crystal, space group, case, functional, remark, result
TaTi(010) surface, Cmmm, 13.9 Å thick, vdW-DF-cx, -, D(E) averaged from about 0.2 eV below to about 0.2 eV above E_F 1.785 states/eV per atom
AgCa, Cmcm, -, LDA, -, D(E) averaged from about 0.2 eV below to about 0.2 eV above E_F 0.579 states/eV per atom; ⟨v_F⟩ 5.413 10⁵ m/s
Ru2Ir, P-3m1, -, PBEsol, -, D(E) averaged from about 0.2 eV below to about 0.2 eV above E_F 0.910 states/eV per atom; ⟨v_F⟩ 6.051 10⁵ m/s
VS2, P-3m1, "sheet, 1 layer", LDA (VWN), -, D(E) averaged from about 0.2 eV below to about 0.2 eV above E_F 0.782 states/eV per atom
Cu2La, P6/mmm, -, PBEsol, -, D(E) averaged from about 0.2 eV below to about 0.2 eV above E_F 0.606 states/eV per atom; ⟨v_F⟩ 5.442 10⁵ m/s
CGeSi2(100) surface, P-4m2, 8.7 Å thick, PBE, -, D(E) averaged from about 0.2 eV below to about 0.2 eV above E_F 0.201 states/eV per atom
BFe2(101) surface, I4/mcm, 8.0 Å thick, revPBE, -, D(E) averaged from about 0.2 eV below to about 0.2 eV above E_F 0.761 states/eV per atom; degree of spin polarisation around E_F -28.91 %; maximum site-projected spin moment 2.409 μ_B
PdSSe(001) surface, P21/c, 8.7 Å thick, PBEsol, -, D(E) averaged from about 0.2 eV below to about 0.2 eV above E_F 0.305 states/eV per atom
IrLaSi3(100) surface, I4mm, 6.4 Å thick, r2SCAN+rVV10, -, D(E) averaged from about 0.2 eV below to about 0.2 eV above E_F 0.353 states/eV per atom
Sr2Pb3, P4/mbm, "(100) surface, 16.9 Å film", optB88-vdW, -, D(E) averaged from about 0.2 eV below to about 0.2 eV above E_F 0.577 states/eV per atom
TaC, P63mc, "(11-20) surface, 8.6 Å film", LDA, "doubtful: the average over energy may be far from the value at the Fermi level itself, and can even change the other way", D(E) averaged from about 0.2 eV below to about 0.2 eV above E_F 0.483 states/eV per atom
CNTiV(11-20) surface, R3m, 4.4 Å thick, PBE, -, D(E) averaged from about 0.2 eV below to about 0.2 eV above E_F 0.527 states/eV per atom
C2ScTa(11-20) surface, R-3m, 6.3 Å thick, r2SCAN+SOC, doubtful, D(E) averaged from about 0.2 eV below to about 0.2 eV above E_F 0.147 states/eV per atom
CSi(100) surface, Ama2, 7.2 Å thick, optB86b-vdW, -, D(E) averaged from about 0.2 eV below to about 0.2 eV above E_F 0.195 states/eV per atom
NbS4W, Pm, -, PBE+D3(BJ), -, D(E) averaged from about 0.2 eV below to about 0.2 eV above E_F 0.440 states/eV per atom
body-centered cubic K(110) surface, -, 14.8 Å thick, LDA, -, D(E) averaged from about 0.2 eV below to about 0.2 eV above E_F 0.796 states/eV per atom
TaW(010) surface, P2/m, 6.8 Å thick, PBEsol, -, D(E) averaged from about 0.2 eV below to about 0.2 eV above E_F 0.927 states/eV per atom
AlLi, -, "film, in (110) orientation,, ≈11 Å thick, Li → Cd substitution at the outermost Li sites", r²SCAN, doubtful, D(E) averaged from about 0.2 eV below to about 0.2 eV above E_F 0.299 states/eV per atom
Pt(001) surface, -, 9.9 Å thick, PBE, -, D(E) averaged from about 0.2 eV below to about 0.2 eV above E_F 1.860 states/eV per atom
Pd2InSb, -, "(100) film, about 8 Å thick (on the ordered crystal's own axes), with Sn for the outermost In", PBE, -, D(E) averaged from about 0.2 eV below to about 0.2 eV above E_F 0.397 states/eV per atom
AgAu5, -, "film, in (110) orientation,, approximately 8 Å thick, {210} in cubic notation, with platinum replacing the outermost gold", r²SCAN, doubtful, D(E) averaged from about 0.2 eV below to about 0.2 eV above E_F 0.324 states/eV per atom
AgInNi, I4mm, -, r²SCAN, -, D(E) averaged from about 0.2 eV below to about 0.2 eV above E_F 0.467 states/eV per atom; ⟨v_F⟩ 6.973 10⁵ m/s
PSnSr(100) surface, P4/nmm, 6.5 Å thick, PBEsol, -, D(E) averaged from about 0.2 eV below to about 0.2 eV above E_F 0.254 states/eV per atom
CoB, Pnma, -, revPBE, doubtful, D(E) averaged from about 0.2 eV below to about 0.2 eV above E_F 0.172 states/eV per atom
MoTi(010) surface, Cmmm, 9.2 Å thick, revPBE, -, D(E) averaged from about 0.2 eV below to about 0.2 eV above E_F 1.256 states/eV per atom
Mo2N(11-20) surface, R-3m, 5.8 Å thick, r²SCAN, -, D(E) averaged from about 0.2 eV below to about 0.2 eV above E_F 0.681 states/eV per atom
ordered MoSi0.5Ge0.5(100) surface, P21, 9.9 Å thick, PBEsol, -, D(E) averaged from about 0.2 eV below to about 0.2 eV above E_F 0.759 states/eV per atom
GeSiTi(010) surface, P21/c, 9.8 Å thick, PBEsol, -, D(E) averaged from about 0.2 eV below to about 0.2 eV above E_F 0.619 states/eV per atom
Si6TaW2(100) surface, C2/m, 7.9 Å thick, PBEsol, -, D(E) averaged from about 0.2 eV below to about 0.2 eV above E_F 0.563 states/eV per atom
Ag(111) surface, -, 9.4 Å thick, PBEsol, -, D(E) averaged from about 0.2 eV below to about 0.2 eV above E_F 0.307 states/eV per atom
Zn, -, "film, in (10-10) orientation,, ≈11 Å thick, Zn → In substitution at the outermost Zn sites", PW91+SOC, -, D(E) averaged from about 0.2 eV below to about 0.2 eV above E_F 0.343 states/eV per atom
1T-Se2Ti, P-3m1, -, rev-vdW-DF2, -, D(E) averaged from about 0.2 eV below to about 0.2 eV above E_F 0.335 states/eV per atom; ⟨v_F⟩ 3.756 10⁵ m/s